We ran HSE06 on Ta4Nb5 in P-3m1 and found that its D(E) averaged from about 0.2 eV below to about 0.2 eV above EF is 1.094 states/eV per atom.